Q: What does LAK on r2SCAN geometries give for an In atom (bonded to 5 O at 2.02 to 2.17 Å) in amorphous indium gallium zinc oxide with an atomic ratio of In:Ga:Zn = 10:1:1 (defect-free, quenched sample 5) (remark: such values missed their lab check, which had only other elements; a learned potential made the glass)?
A: The ¹¹⁵In nuclear quadrupole coupling constant (C_Q) is -248 MHz.

Q: What does r2SCAN ΔSCF on HSE06 geometries give for an N atom (bonded to 3 Ga at 1.84 to 1.85 Å; 2.2 Å from the defect's centre; 6.3 Å into the GaN from the interface at the N face (000-1) of GaN) at a Ga vacancy (charge -2; spin moment 1 μB; 4.2 Å into the GaN from the interface at the N face (000-1) of GaN) in a stack of Al2O3 on (0001)-oriented GaN (remark: atoms' shifts narrowly missed their lab check; one small model of the interface; the glass has partly ordered; the mean of any spin-split line)?
A: The ΔBE (N 1s, same atom, with defect minus without) is -2.07 eV.

Q: What does r2SCAN+rVV10 on rescaled r2SCAN geometries give for an Ar interstitial in Ta2N in P-31m, no. 162 (most stable site, Ar taken from Ar gas) (remark: not checked against measurements; the lowest interstitial has a host atom off its site, which may take a high barrier to reach; in the undisturbed crystal it would dissolve less, bind to vacancies more strongly and perhaps move faster)?
A: The solution energy E_sol excluding zero-point energy is 11.65 eV and the solution energy including r2SCAN zero-point energy is 11.70 eV.

Q: What does HSE06 on r2SCAN geometries give for a Zn atom (bonded to 4 O; 1.99 Å from the defect) at an O vacancy (charge +2; the missing O was bonded to 4 Zn; nearest metals Zn at 1.8 Å, Zn at 1.9 Å, Zn at 2.0 Å, Zn at 2.1 Å and Zn at 3.0 Å) in amorphous In-Zn oxide (In:Zn = 1:3) (remark: such values missed their lab check; a learned potential made the glass)?
A: The QCC C_Q for Zn-67 is -14.7 MHz.

Task: estimate the RPBE on r2SCAN geometries result for vacancy-mediated migration of Sc in ZrB2 in P6/mmm, no. 191 (on Zr's site, paired with a vacancy of Zr) (remark: not checked against measurements; may not be converged with the cell's size).
Answer: vacancy–solute binding energy, positive for attraction -0.17 eV

Task: estimate the r2SCAN-D4/SMD//B3LYP-D4 with no outer waters result for the aqueous equilibrium [Hg(C2H5NO2)(OH)]⁺ + C2H4NO2⁻ + H2O ⇌ [Hg(C2H4NO2)2(H2O)2] (ligand, in any protonation state: glycinate) (remark: the same calculation in ωB97M-V/SMD missed its lab check; the method's mean absolute error on like measurements is 10.1 log units).
Answer: common logarithm of the equilibrium binding constant at 25 °C 11.6

Task: estimate the PBEsol on r2SCAN geometries result for an Y interstitial in Ta5N6 in P6_3/mcm, no. 193 (remark: not checked against measurements).
Answer: dissolution energy of Y, referenced to bulk Y -0.27 eV

Q: What does ωB97X-D3(BJ) give for the reactant complex of the gas-phase protolysis Ta((CH3)3CN)(N(CH3)2)3 + N2H4 → Ta((CH3)3CN)(N(CH3)2)2(NH2NH) + HN(CH3)2 (singlet)?
A: The distance between the H and N atoms that become bonded in the reaction is 2.14 angstrom and the MBO(H–N) for the bond formed during the reaction is 0.02.

Q: What does ωB97M-V/SMD//B3LYP-D4 with 12 explicit outer waters give for the conversion of [As(C2O4)(OH)4]⁻ by C2H2O4 into [As(C2O4)2(OH)2]⁻ plus 2 H2O in aqueous solution (ligand, in any protonation state: oxalate) (remark: not checked against measurements, and ωB97M-V/SMD's mean absolute error on binding constants is 2.5 log units)?
A: The log_10 K (25 °C) is -0.9 and the standard Gibbs energy of reaction (Δ_rG°) at 25 °C is 5.2 kJ mol⁻¹.

Task: estimate the harmonic transition-state theory on RPBE//rev-vdW-DF2 result for the surface reaction Rh(acac)(CO)2* -> Rh(acac)(CO)* + CO* on the (111) surface of Rh precovered with 6.4 CH3 per nm² (1.57 nm² cell, acac: acetylacetonate) (remark: any barrier to entering the layer is left out; may be too fast, as any rise to the separated fragments isn't counted).
Answer: decadic logarithm of the reactive sticking coefficient at 300 °C in the absence of blocking by the layer -6.1

Task: estimate the HSE06 ΔSCF on r2SCAN geometries result for a pair made of a H interstitial and Al on the Ti site in rutile TiO2 (charge 0, atom: O with 1 H at 0.98 Å, 1 Al at 1.95 Å and 2 Ti at 2.15 to 2.16 Å, 1.0 Å from the defect) (remark: such values missed their lab check).
Answer: O 1s core-level shift (CLS) referenced to the ideal bulk crystal 1.83 eV

Task: estimate the r2SCAN+rVV10 result for a C atom (in C2H6ClSi; bonded to 3 H and Si; one of 2 alike) of reacted SiMe2Cl2 (split into C2H6ClSi (on Hf and O) and Cl (on Hf)) on hydroxylated monoclinic HfO2(-111) surface (2.3 terminal OH/nm², 2.3 bridging OH/nm²) (coverage 0.76 per nm²) (remark: other products may be lower).
Answer: C-H bond distance 1.09 angstrom, C-Si bond distance 1.84 angstrom and height along the surface normal, measured from the adsorbate-free slab's topmost heavy atom 2.7 angstrom

Q: What does LAK on r2SCAN geometries give for an In atom (bonded to 6 O at 2.10 to 2.44 Å) in amorphous In-Ga-Zn oxide (In:Ga:Zn = 2:1:3) (defect-free, quenched sample 7) (remark: such values missed their lab check, which had only other elements; a learned potential made the glass)?
A: The ¹¹⁵In nuclear quadrupole coupling constant (C_Q) is 185 MHz.

Task: estimate the optB86b-vdW on r2SCAN geometries result for vacancy-mediated migration of Nb in V2AlC in P6_3/mmc, no. 194 (on Al's site, paired with a vacancy of Al) (remark: the same calculation in r2SCAN missed its lab check).
Answer: activation energy of diffusion at a fixed vacancy concentration 1.06 eV

Q: What does HSE06 (relaxed in HSE06) give for interstitial H in amorphous In-Hf oxide (In:Hf = 5:1) (155-atom sample no. 3, Fermi level at the conduction band minimum, against ½H2) (remark: a learned potential made the glass; not checked against measurements)?
A: The ΔE_f of the most stable configuration among the sites, q = +1 is -0.91 eV and the minimum formation energy across sites in the -1 charge state, excluding non-hydride configurations at -1 is 0.67 eV.

Task: estimate the DFT-r2SCAN result for Rh2Si(100) in Pnma, no. 62 (Co2Si-type structure, axes b < a < c, 16.4 Å slab, relaxed in the 1×1 cell, cut between atomic planes 0.72 Å apart, with Rh outermost on both sides, on one of the slab's two faces, for the Si atom 0.74 Å below the outermost atom).
Answer: outward displacement from the ideal bulk position -0.14 angstrom, in-plane displacement from the bulk position 0.04 angstrom, Bader effective charge Q 0.92 e and shortest Si-Rh interatomic distance 2.404 angstrom

Task: estimate the r2SCAN on r2SCAN+rVV10 geometries result for one CO molecule in amorphous As2Se3 (at one cell's bottleneck, centred 2.17 Å from the nearest atom of the undisturbed glass, closest contact C to Se 3.07 Å) (remark: not checked against measurements; a learned potential made the glass).
Answer: gas permeation barrier, taken as the maximum insertion energy along the easiest path through the glass with respect to the free gas 0.79 eV and E_a for diffusion (highest transition state on the easiest route through the glass vs. the most stable site) 0.78 eV

Task: estimate the rev-vdW-DF2 result for O adlayer on the mixed Al/Ru-terminated RuAl(110) surface (1.01 nm² cell) (remark: the surface itself rearranges; at best metastable in rev-vdW-DF2; lies above a mixture of thinner and denser layers in rev-vdW-DF2; may be far too high, as forms that rebuild the surface were set aside).
Answer: work function at an adsorbate density of 12.8 nm⁻² 5.70 eV and mean net charge per adsorbate from Bader analysis, coverage 12.8 per nm² -1.39 e

Task: estimate the DFT-HSE06 result for a pair made of substitutional S and substitutional Pt in Si-I (charge +1, spin 1/2, about C1 symmetry, nucleus: Si with 4 Si at 2.35 to 2.37 Å, 3.86 Å from the atom with the most spin, mean of 2 alike).
Answer: site spin magnetisation (Voronoi-cell integration) 0.043 electrons, s-projected spin magnetization within the atom's PAW sphere 0.004 electrons, PAW-sphere p spin population of the atom 0.013 electrons and integrated d spin density inside the atomic PAW sphere 0.002 electrons

Q: What does r2SCAN molecular dynamics give for the recoil ejection of Cl from the surface of a-InGaZnO4 dosed with 3.4 HCl per nm², starting from the bare surface (kick along the outward normal to the Cl atom, which has 1 Cl-In bond to the surface and lies 0.01 Å below the highest atom, 1.16 nm² cell at 0 K, one trajectory after a recoil of 4.921 eV) (remark: the fragment may still share charge with the slab where its flight was stopped; a learned potential made the glass)?
A: The potential energy change at 10.3 fs is 0.57 eV, the potential energy change at 20.8 fs is 1.37 eV, the potential energy change at 34.3 fs is 2.13 eV, the potential energy change at 47.8 fs is 2.64 eV, the potential energy change at 64.3 fs is 3.01 eV and the potential energy change at 82.3 fs is 3.26 eV.

Q: What does DFT-r2SCAN give for a Si dangling bond (backed by three Si) with added NH2 near the interface of Si2N2O on Si(001) (1.0 Å into the Si from interface 2) (remark: one site in one model; the site was built around H, so may be tight; a lower structure may be missing; the passivant also bonds to other atoms; its depth differs with its charge; not checked against measurements)?
A: The BE relative to a free NH2 radical (positive = bound), charge state 0 initial and final is 3.07 eV, the NH2 dissociation energy to the free NH2 radical, Fermi level at the valence-band edge of silicon is 3.07 eV, the ΔE_b (positive if bound) vs. free •NH2, E_F = (E_VBM + E_CBM)/2 of Si is 3.07 eV and the energy to remove the bound NH2 as a free radical, with E_F at the CBM of Si is 2.98 eV.

Task: estimate the harmonic transition-state theory on r2SCAN+rVV10//rev-vdW-DF2 result for HCOOH* dissociation to CHOH* + O* on O/Ru(0001) with an initial coverage of 5.9 O atoms/nm² (1.02 nm² cell) (remark: the same calculation in rev-vdW-DF2 missed its lab check on clean surfaces' barriers; the barrier may be too high, as the path starts above the reactants' lowest state).
Answer: log₁₀ of the forward rate constant k_f (s⁻¹) at 200 °C -0.8, log₁₀ of the forward rate constant k_f (s⁻¹) at 300 °C 1.4, log₁₀ of the forward rate constant k_f (s⁻¹) at 400 °C 3.0 and log10 of the reverse rate coefficient in s⁻¹ per surface site at 300 °C, for unit coverages of the reacting species 4.1

Q: What does ωB97X-D3(BJ) give for the gas-phase ligand exchange GeH3CH2CH3 + Zn(C2H5)2 → GeH2(CH2CH3)2 + ZnH(C2H5)?
A: The internuclear separation of the reacting Ge–H bond in the first reactant is 1.54 angstrom, the first-reactant Mayer bond order for the Ge–H bond that undergoes reaction is 0.96, the net charge on the Ge atom in reactant 1 by Hirshfeld partitioning is 0.27 e, the length of the reacting Zn–C bond in the second reactant is 1.96 angstrom, the Zn-C Mayer BO (reacting bond, reactant 2) is 0.97 and the zinc partial charge in reactant 2 (Hirshfeld scheme) is 0.48 e.

Q: What does rev-vdW-DF2//r2SCAN+rVV10 give for the reaction OH(surface) + HBr(g) → Br(surface) + H2O(g) on AlN(10-10) with 2.2 × 10¹⁴ OH cm⁻² replaced by Br, starting from one OH per top Al and one H per top N (0.93 nm² cell) (remark: not checked against measurements; the starting surface has a lower form)?
A: The mean ΔE_rxn from zero up to this coverage is -0.11 eV and the mean ΔE_rxn from 1.1 nm⁻² up to this coverage is -0.07 eV.

Q: What does r2SCAN ΔSCF on r2SCAN+rVV10 geometries give for a V atom (in ClOV; bonded to O and Cl, and to 2 O of the surface) of the adsorbed product of the step O-VOCl2* + H → O-VOCl* + HCl (earlier: VOCl3 binds at O-H and loses Cl as HCl) on α-cristobalite SiO2(101) with 4.9 Q³ silanols/nm² (coverage 0.61 per nm²) (remark: not checked against measurements; the product may have lower forms; about the mean of a spin-split line; less sure for a transition metal in a compound)?
A: The ΔE_IS(V 2p3/2) relative to V bonded to O and 3 Cl in gaseous VOCl3 is -1.88 eV.

Q: What does LAK ΔSCF on r2SCAN geometries give for an O atom (neighbours In at 2.05 Å (which has 4 O), In at 2.16 Å (5 O), In at 2.31 Å (6 O), In at 2.35 Å (6 O); 2.18 Å from the defect) at an O vacancy (charge +2; the missing O was bonded to 3 In and 1 Ga; nearest metals In at 2.4 Å, In at 2.4 Å, Ga at 2.5 Å, In at 2.6 Å and Ga at 3.1 Å) in amorphous InGaO_x (In/Ga = 1/1) (remark: not checked against measurements; a learned potential made the glass; includes a lasting rearrangement of the glass; without the cell's charged background, about 0.2 eV higher per unit of positive charge)?
A: The O 1s core-level shift (CLS) from the mean O binding energy in the pristine film is 0.04 eV.

Task: estimate the rev-vdW-DF2//r2SCAN+rVV10 result for the reaction 1/2 F2(g) → F(surface) on initially unpassivated tungsten (100) surface with fluorine adsorbed to an areal density of 10.0 atoms/nm² (0.80 nm² cell) (remark: r2SCAN+rVV10 missed its lab check; r2SCAN+rVV10's magnetism here may be an artefact).
Answer: mean ΔE_rxn from zero up to this coverage -4.48 eV and mean ΔE_rxn from 7.5 nm⁻² up to this coverage -4.39 eV

Q: What does RPBE//rev-vdW-DF2 give for cleavage of SiH4* into SiH3* and H* on NiSi(111) with Ni/Si termination and 1.9 preadsorbed Cp per nm² (1.54 nm² cell) (remark: the surface itself rearranges; any barrier to entering the layer is left out)?
A: The apparent activation energy relative to the gas-phase reactant is 0.20 eV.

Task: estimate the ωB97M-V/SMD//B3LYP-D4 result for the transition state in the aqueous cleavage of the Sc-N bond of ScCl2(H2O)-NHSc(OH)2(H2O) (a cluster model of ScN) by acid hydrolysis with H3O⁺ (3 further explicit waters, etchant at 1 mol/L, hydrolysis; at this point: Sc-N breaks and 2 H transfers).
Answer: Sc-N Wiberg bond order (bond to the leaving group) 0.10, IAO net charge q(Sc) of the central atom 1.18 e and leaving N atom charge (IAO) -1.00 e

Task: estimate the r2SCAN on HSE06 geometries result for a pair made of antisite Si on the Hf sublattice and La on the Hf site in zircon-type HfSiO4 (charge -2, spin 1/2, about C1 symmetry, nucleus: O with 2 Si at 1.64 to 1.77 Å and 1 La at 2.41 Å, 1.77 Å from the atom with the most spin) (remark: in a test radical the isotropic part was over 25% off the all-electron value).
Answer: isotropic hyperfine parameter a for ¹⁷O -47.1 MHz and anisotropic ¹⁷O hyperfine coupling constant b (A∥ = a + 2b) -8.69 MHz

Q: What does RPBE//rev-vdW-DF2 give for *SiH2N(C(CH3)(NCH3))(CH3) → *Me-amd + *SiH2 on CoSi2(110) (Co/Si-term.) (Me-amd: N,N'-dimethylacetamidinate)?
A: The activation energy from the adsorbed reactant is 0.29 eV.

Task: estimate the PBEsol on HSE06 geometries result for Zn on the Sn site in rutile SnO2 (charge -1, spin 1/2, about Cs symmetry, nucleus: Sn with 6 O at 1.99 to 2.16 Å, 2.16 Å from the atom with the most spin) (remark: the isotropic part lacks core polarization).
Answer: ¹¹⁹Sn isotropic hyperfine parameter 152 MHz and axial component b of the tin-119 hyperfine tensor (A∥ = A_iso + 2b) 3.93 MHz